compound & space group & case & functional & remark & result \\
\hline
LuBiSc2O6 & R32 & - & MACE-MPA-0 (machine-learned potential) & - & formation energy from the elements -3.0 eV per atom \\
MgCdZnO$_3$ (magnesium cadmium zinc oxide) & P3m1 & uniaxially strained by +1.5% along [1-100] & DFT (PBE) & - & cell volume per atom 11 Å³/atom \\
ordered Hf$_{0.25}$Zr$_{0.75}$Se$_2$ & R-3m & at 7.5 gigapascals & rev-vdW-DF2 & doubtful & N(E) within ~0.4 eV of E$_F$ 0.439 states/eV per atom \\
Fe3Co2Ni & P4/mmm & -0.5% biaxial strain in the (100) plane & DFT (PBE) & - & cell volume per atom 12 Å³/atom \\
TiSn2S3Se3 & P3m1 & -0.8% biaxial strain in the (0001) plane & vdW-DF & doubtful: the gap is so narrow that the bands may be crossed or inverted & computed energy gap 0.1 eV \\
AgInSn2 & C2/m & - & PET-OMAD-S (machine-learned potential) & doubtful & formation energy from the elements 0.0 eV per atom \\
ordered PbS$_{0.2}$Te$_{0.8}$ & I4/mmm & uniaxially strained by -1.5% along [100] & GFN1-xTB (tight binding) & - & cell volume per atom 29 Å³/atom \\
intermetallic In$_2$Pb & Fm-3m & - & DFT (PBEsol) & doubtful & N(E) within ~0.2 eV of E$_F$ 0.276 states/eV per atom \\